Simulation summary

the aqueous cleavage of the Sn-N bond of Sn(OH)3-NHSn(OH)3 (a cluster model of the oxidised surface of a nitride of Sn) by HCl (3 further explicit waters, etchant at 1 mol/L, its parts already together, a path on which the metal first binds the new group) was studied in LC-ωPBE-D3(BJ)/SMD//B3LYP-D4 (remark: this method missed its lab check; the change with temperature is unreliable; the metal has fewer neighbors than in many solids, so may react far more easily than its film; the metal may hold too few waters; ωB97M-V's barriers on metals are below measured ones; forms with a further bridge, which can be much lower, were left out), where its log₁₀(k$_{TST}$/s⁻¹) per bond (80 °C, [preassociated etchant] = 1 M) equals 1.9.
Within PBE0-D3(BJ)/SMD//B3LYP-D4, the aqueous oxidation of the Ge-Ge bond of GeH(GeH3)2-GeH3 (a cluster model of germanium) by H2SO5 (3 further explicit waters, etchant at 1 mol/L, its parts already together, one-step oxidation) (remark: this method missed its lab check; the change with temperature is unreliable; B3LYP-D4 and ωB97M-V disagree, so the saddle may be misplaced; ωB97M-V's barriers for Ge and SiGe are far above those from measured etch rates) is found to have a log₁₀(k$_{TST}$/s⁻¹) per bond (80 °C, [preassociated etchant] = 1 M) of -5.7 and a log₁₀(k$_{TST}$/s⁻¹) per bond (130 °C, [preassociated etchant] = 1 M) of -4.5.
the aqueous cleavage of the Si-Si bond of SiH3-SiH3 (a cluster model of silicon) by F⁻ (6 further explicit waters, etchant at 1 mol/L, associative path) was studied in ωB97M-V/C-PCM//B3LYP-D4 (remark: this method missed its lab check; the change with temperature is unreliable; rough, as its top isn't a saddle), where its base-10 logarithm of the per-bond Eyring rate in s⁻¹ at 80 °C and an etchant concentration of 1 mol L⁻¹ equals -0.4.
the aqueous cleavage of the Al-N bond of Al(NH2)2(NH3)-NHAl(NH2)2(NH3) (a cluster model of AlN) by OH⁻ (3 further explicit waters, etchant at 1 mol/L, hydrolysis) was studied in ωB97M-V/C-PCM//B3LYP-D4 (remark: this method missed its lab check; the change with temperature is unreliable; a structure keeps a stray imaginary mode; the metal has fewer neighbors than in many solids, so may react far more easily than its film; the metal may hold too few waters; ωB97M-V's barriers on metals are below measured ones; forms with a further bridge, which can be much lower, were left out), where its base-10 logarithm of the per-bond Eyring rate in s⁻¹ at 80 °C and an etchant concentration of 1 mol L⁻¹ equals 7.5.
Within ωB97M-V/C-PCM//B3LYP-D4, Ga–P oxidation by H$_{2}$O$_{2}$(aq) in GaP modeled as the Ga(OH)$_{2}$(H$_{2}$O)-PH$_{2}$ cluster (1 extra explicit H2O, etchant concentration 1 mol/L, multi-step oxidative route) (remark: this method missed its lab check; the change with temperature is unreliable; B3LYP-D4 and ωB97M-V disagree, so the saddle may be misplaced; probably too high, as this functional overestimates saddles with a long O-O bond; the metal has fewer neighbors than in many solids, so may react far more easily than its film; the metal may hold too few waters; ωB97M-V's barriers on metals are below measured ones) is found to have a base-10 logarithm of the per-bond Eyring rate in s⁻¹ at 80 °C and an etchant concentration of 1 mol L⁻¹ of -1.7.
Within PBE0-D3(BJ)/SMD//B3LYP-D4, hydrolysis of the Al–N bond in the AlN cluster model Al(OH)$_{2}$(H$_{2}$O)-NHAl(OH)$_{2}$(H$_{2}$O) by H2O in aqueous solution (3 extra explicit H2O, pure water, hydrolysis reaction) (remark: this method missed its lab check; the change with temperature is unreliable; the metal has fewer neighbors than in many solids, so may react far more easily than its film; the metal may hold too few waters; ωB97M-V's barriers on metals are below measured ones; forms with a further bridge, which can be much lower, were left out) is found to have a base-10 logarithm of the per-bond Eyring rate (s⁻¹) in neat water at 80 °C of 5.2 and a base-10 logarithm of the per-bond Eyring rate (s⁻¹) in neat water at 160 °C of 5.0.
the aqueous oxidation of the Si-Ge bond of Si(OH)3-Ge(GeH3)3 (a cluster model of SiGe) by H2O2 (3 further explicit waters, etchant at 1 mol/L, multistep oxidation) was studied in r2SCAN-D4/SMD//B3LYP-D4 (remark: this method missed its lab check; the change with temperature is unreliable; ωB97M-V's barriers for Ge and SiGe are far above those from measured etch rates), where its base-10 logarithm of the per-bond Eyring rate in s⁻¹ at 80 °C and an etchant concentration of 1 mol L⁻¹ equals 2.8.
Within PBE0-D3(BJ)/SMD//B3LYP-D4, Ga-P bond oxidation in an aqueous medium with HO$_{2}$⁻ as the oxidant (GaP represented by a Ga(OH)$_{2}$(H$_{2}$O)-PH$_{2}$ cluster) (reactants plus 3 explicit H2O, etchant conc. 1 M, multistep oxidative route) (remark: this method missed its lab check; the metal has fewer neighbors than in many solids, so may react far more easily than its film; the metal may hold too few waters; ωB97M-V's barriers on metals are below measured ones) is found to have a base-10 logarithm of the per-bond Eyring rate in s⁻¹ at 25 °C and an etchant concentration of 1 mol L⁻¹ of -3.8.
the aqueous cleavage of the Si-H bond of Si(SiH3)2(OH)-H (a cluster model of silicon) by HF with H3O⁺ (3 further explicit waters, etchant at 1 mol/L, its parts already together, associative path) was studied in r2SCAN-D4/SMD//B3LYP-D4 (remark: this method missed its lab check; the change with temperature is unreliable), where its log₁₀(k$_{TST}$/s⁻¹) per bond (80 °C, [preassociated etchant] = 1 M) equals 3.5.
Within DLPNO-CCSD(T)/CBS//B3LYP-D4 plus ωB97M-V/SMD solvation, the aqueous oxidation of the Si-H bond of SiH(GeH3)(OH)-H (a cluster model of SiGe) by HO2⁻ (3 further explicit waters, etchant at 1 mol/L, multistep oxidation) (remark: this method missed its lab check; the change with temperature is unreliable) is found to have a base-10 logarithm of the per-bond Eyring rate in s⁻¹ at 80 °C and an etchant concentration of 1 mol L⁻¹ of 5.2.
the breaking of the silicon-silicon bond in Si(OH)$_{3}$-SiH$_{2}$F (a molecular model of silicon) by HF under aqueous conditions (3 extra explicit H2O, [etchant] = 1 M, associative pathway) was studied in ωB97M-V/C-PCM//B3LYP-D4 (remark: this method missed its lab check; the change with temperature is unreliable), where its base-10 logarithm of the per-bond Eyring rate in s⁻¹ at 80 °C and an etchant concentration of 1 mol L⁻¹ equals -1.3.
the aqueous cleavage of the Si-O bond of Si(OH)3-OB(OH)2 (a cluster model of borosilicate glass) by HF with HCl (3 further explicit waters, etchant at 1 mol/L, its parts already together, associative path) was studied in PBE0-D3(BJ)/SMD//B3LYP-D4 (remark: this method missed its lab check; the change with temperature is unreliable), where its log₁₀(k$_{TST}$/s⁻¹) per bond (80 °C, [preassociated etchant] = 1 M) equals 3.1.
Within r2SCAN-D4/SMD//B3LYP-D4, the aqueous Ti(OH)$_{3}$-OTi(OH)$_{3}$ + OH⁻ reaction (Ti–O cleavage, TiO$_{2}$ cluster model) (1 M etchant, +6 explicit H2O, hydrolytic cleavage) (remark: this method missed its lab check; the change with temperature is unreliable; the metal has fewer neighbors than in many solids, so may react far more easily than its film; the metal may hold too few waters; ωB97M-V's barriers on metals are below measured ones; forms with a further bridge, which can be much lower, were left out) is found to have a base-10 logarithm of the per-bond Eyring rate in s⁻¹ at 80 °C and an etchant concentration of 1 mol L⁻¹ of 7.1.
Within r2SCAN-D4/SMD//B3LYP-D4, HF-induced Ge–H bond breaking in the SiGe model cluster Ge(GeH$_{3}$)(SiH$_{3}$)$_{2}$–H in water (3 extra explicit H2O, [etchant] = 1 M, direct route, no adduct) (remark: this method missed its lab check; the change with temperature is unreliable; ωB97M-V's barriers for Ge and SiGe are far above those from measured etch rates) is found to have a base-10 logarithm of the per-bond Eyring rate in s⁻¹ at 80 °C and an etchant concentration of 1 mol L⁻¹ of -8.5.
Within LC-ωPBE-D3(BJ)/SMD//B3LYP-D4, the reaction in water of the H$_{2}$F$_{3}$⁻ anion with the silicon nitride model compound Si(NH$_{2}$)F$_{2}$-NHSiH$_{3}$ to break the Si–N bond (3 extra explicit H2O, [etchant] = 1 M, associative pathway) (remark: this method missed its lab check; the change with temperature is unreliable; another path, with a much lower barrier, may be taken instead; ωB97M-V's Si-N barriers are far below those from measured etch rates) is found to have a base-10 logarithm of the per-bond Eyring rate in s⁻¹ at 80 °C and an etchant concentration of 1 mol L⁻¹ of 5.2.
the H$_{3}$O⁺-promoted hydrolysis of the Si–N bond of the Si3N4 model cluster Si(OH)$_{3}$-NHSiH$_{3}$ in water (associative path, 1 extra explicit water, 1 M etchant) was studied in DLPNO-CCSD(T)/CBS//B3LYP-D4 plus ωB97M-V/SMD solvation (remark: this method missed its lab check; the change with temperature is unreliable; with so few waters the barrier may be far off; ωB97M-V's Si-N barriers are far below those from measured etch rates), where its base-10 logarithm of the per-bond Eyring rate in s⁻¹ at 80 °C and an etchant concentration of 1 mol L⁻¹ equals 7.8 and its base-10 logarithm of the per-bond Eyring rate in s⁻¹ at 160 °C and an etchant concentration of 1 mol L⁻¹ equals 7.4.
the aqueous cleavage of the Si-O bond of Si(OH)3-OAs(OH)2 (a cluster model of arsenic-doped oxide) by HO2⁻ (keeping its O-O bond) (3 extra explicit H2O, [etchant] = 1 M, associative pathway) was studied in ωB97M-V/C-PCM//B3LYP-D4 (remark: this method missed its lab check; the change with temperature is unreliable), where its base-10 logarithm of the per-bond Eyring rate in s⁻¹ at 80 °C and an etchant concentration of 1 mol L⁻¹ equals 7.0.
Within PBE0-D3(BJ)/SMD//B3LYP-D4, Si-N bond breaking by H2O (aqueous, Si3N4 cluster model Si(NH$_{2}$)$_{3}$-NH$_{2}$) (in water alone, 1 additional explicit solvent water, associative mechanism) (remark: this method missed its lab check; the change with temperature is unreliable; ωB97M-V's Si-N barriers are far below those from measured etch rates) is found to have a base-10 logarithm of the per-bond Eyring rate (s⁻¹) in neat water at 80 °C of -0.7 and a base-10 logarithm of the per-bond Eyring rate (s⁻¹) in neat water at 160 °C of 0.4.
Si–Ge oxidation by H$_{2}$O$_{2}$(aq) in SiGe modeled as the SiF$_{3}$-Ge(GeH$_{3}$)$_{3}$ cluster (reactants plus 3 explicit H2O, etchant conc. 1 M, multistep oxidative route) was studied in r2SCAN-D4/SMD//B3LYP-D4 (remark: this method missed its lab check; the change with temperature is unreliable; ωB97M-V's barriers for Ge and SiGe are far above those from measured etch rates), where its base-10 logarithm of the per-bond Eyring rate in s⁻¹ at 80 °C and an etchant concentration of 1 mol L⁻¹ equals 7.3.
the aqueous oxidation of the Si-Si bond of Si(SiH3)(OH)2-SiH3 (a cluster model of silicon) by H2O2 (no further explicit waters, etchant at 1 mol/L, one-step oxidation) was studied in DLPNO-CCSD(T)/CBS//B3LYP-D4 plus ωB97M-V/SMD solvation (remark: this method missed its lab check; the change with temperature is unreliable), where its base-10 logarithm of the per-bond Eyring rate in s⁻¹ at 80 °C and an etchant concentration of 1 mol L⁻¹ equals -5.1.
Within ωB97M-V/C-PCM//B3LYP-D4, hydrolysis of the In–O bond in the In$_{2}$O$_{3}$ cluster model InF$_{2}$(H$_{2}$O)-OIn(OH)$_{2}$(H$_{2}$O) by H2O in aqueous solution (3 extra explicit H2O, pure water, hydrolysis reaction) (remark: this method missed its lab check; the change with temperature is unreliable; the metal has fewer neighbors than in many solids, so may react far more easily than its film; the metal may hold too few waters; ωB97M-V's barriers on metals are below measured ones; forms with a further bridge, which can be much lower, were left out) is found to have a base-10 logarithm of the per-bond Eyring rate (s⁻¹) in neat water at 80 °C of 5.7 and a base-10 logarithm of the per-bond Eyring rate (s⁻¹) in neat water at 160 °C of 6.9.
Within LC-ωPBE-D3(BJ)/SMD//B3LYP-D4, the aqueous cleavage of the Si-O bond of Si(OH)3-OCH3 (a cluster model of deposited SiO2) by water (helped by H3PO4) (3 extra explicit H2O, [etchant] = 1 M, associative pathway) (remark: this method missed its lab check; the change with temperature is unreliable) is found to have a base-10 logarithm of the per-bond Eyring rate in s⁻¹ at 80 °C and an etchant concentration of 1 mol L⁻¹ of 0.8 and a base-10 logarithm of the per-bond Eyring rate in s⁻¹ at 160 °C and an etchant concentration of 1 mol L⁻¹ of 0.9.
Ga-O bond breaking by F⁻(aq) in Ga$_{2}$O$_{3}$ modeled as a Ga(OH)$_{2}$(H$_{2}$O)-OGa(OH)$_{2}$(H$_{2}$O) cluster (with 3 extra explicit water molecules and 1 M etchant, route where the new group first attaches to the metal) was studied in LC-ωPBE-D3(BJ)/SMD//B3LYP-D4 (remark: this method missed its lab check; the change with temperature is unreliable; the metal has fewer neighbors than in many solids, so may react far more easily than its film; the metal may hold too few waters; ωB97M-V's barriers on metals are below measured ones; forms with a further bridge, which can be much lower, were left out), where its base-10 logarithm of the per-bond Eyring rate in s⁻¹ at 80 °C and an etchant concentration of 1 mol L⁻¹ equals 5.8.
the Si-Si oxidation step for SiGe in aqueous H$_{2}$O$_{2}$ (cluster model: SiF$_{3}$-Si(SiH$_{3}$)$_{2}$GeH$_{3}$) (reactants plus 3 explicit H2O, etchant conc. 1 M, multistep oxidative route) was studied in r2SCAN-D4/SMD//B3LYP-D4 (remark: this method missed its lab check; the change with temperature is unreliable), where its base-10 logarithm of the per-bond Eyring rate in s⁻¹ at 80 °C and an etchant concentration of 1 mol L⁻¹ equals 7.7.